Simulation summary

We ran AM05 on GaNbO₆Sr₂ in P4/mmm and found that its CBM effective mass is 0.39 m_e.